Simulation summary

* Rb2NpF6 (Cmcm): DFT-r2SCAN electron density of states mass 30 m_e, effective density of conduction states at 300 K 4.1e+21 per cm³, distance to the next conduction band of its spin 0.07 eV, hole density of states mass 25 m_e, effective density of valence states at 300 K 3.2e+21 per cm³, distance to the next valence band of its spin 0.19 eV
* SrBi3O4Cl3 (I4mm): r2SCAN+rVV10 electron density of states mass 0.48 m_e, effective density of conduction states at 300 K 8.4e+18 per cm³, distance to the next conduction band 0.89 eV, hole mass 1.8 m_e, hole density of states mass 2.4 m_e, effective density of valence states at 300 K 9.4e+19 per cm³
* thallium manganese bromide Tl2MnBr5 (#8): r2SCAN+U+rVV10 electron density of states mass 2.7 m_e, effective density of conduction states at 300 K 1.1e+20 per cm³, distance to the next conduction band of its spin 3.03 eV, distance to the conduction bottom of the other spin 2.54 eV, hole mass 1.5 m_e, hole density of states mass 2.4 m_e
* K2PdCl2F4 (#139): DFT-r2SCAN electron density of states mass 1.0 m_e, effective density of conduction states at 300 K 2.6e+19 per cm³, distance to the next conduction band 0.88 eV, hole mass 3.3 m_e, hole density of states mass 6.1 m_e, effective density of valence states at 300 K 3.8e+20 per cm³
* RbInP2O7 (#14): DFT-r2SCAN electron density of states mass 0.52 m_e, effective density of conduction states at 300 K 9.3e+18 per cm³, distance to the next conduction band 1.09 eV, hole mass 5.7 m_e, hole density of states mass 5.6 m_e, effective density of valence states at 300 K 3.3e+20 per cm³
* Cs3Ce2DyS6 (C2/m): r2SCAN+rVV10 electron density of states mass 0.86 m_e, effective density of conduction states at 300 K 2e+19 per cm³, distance to the next conduction band of its spin 0.25 eV, distance to the conduction bottom of the other spin 0.09 eV, hole density of states mass 14 m_e, effective density of valence states at 300 K 1.3e+21 per cm³
* strontium copper nickel fluoride SrCuNi2F8 (#65): r2SCAN+U electron density of states mass 21 m_e, effective density of conduction states at 300 K 2.4e+21 per cm³, distance to the next conduction band of its spin 2.56 eV, hole mass 9.0 m_e, hole density of states mass 13 m_e, effective density of valence states at 300 K 1.2e+21 per cm³
* rubidium holmium thulium telluride Rb3Ho2TmTe6 (#12): r2SCAN+rVV10 electron density of states mass 1.3 m_e, effective density of conduction states at 300 K 3.8e+19 per cm³, distance to the next conduction band 0.24 eV, hole mass 0.52 m_e, hole density of states mass 1.1 m_e, effective density of valence states at 300 K 2.7e+19 per cm³
* cesium erbium zinc telluride CsErZnTe3 (#63): r2SCAN+rVV10 electron density of states mass 1.2 m_e, effective density of conduction states at 300 K 3.4e+19 per cm³, distance to the next conduction band 0.26 eV, hole mass 0.44 m_e, hole density of states mass 0.73 m_e, effective density of valence states at 300 K 1.6e+19 per cm³
* SnGe(PO4)2 (#12): DFT-r2SCAN electron density of states mass 0.58 m_e, effective density of conduction states at 300 K 1.1e+19 per cm³, distance to the next conduction band 0.55 eV, hole mass 2.6 m_e, hole density of states mass 5.7 m_e, effective density of valence states at 300 K 3.4e+20 per cm³
* cesium gold arsenide Cs3Au3As2 (#166): r2SCAN+rVV10 electron density of states mass 0.53 m_e, effective density of conduction states at 300 K 9.8e+18 per cm³, distance to the next conduction band 0.05 eV, hole mass 0.88 m_e, hole density of states mass 2.8 m_e, effective density of valence states at 300 K 1.2e+20 per cm³
* scandium vanadium iridium antimonide ScVIr2Sb2 (#31): DFT-r2SCAN electron density of states mass 1.9 m_e, effective density of conduction states at 300 K 6.7e+19 per cm³, distance to the next conduction band 0.00 eV, hole mass 0.86 m_e, hole density of states mass 1.8 m_e, effective density of valence states at 300 K 6e+19 per cm³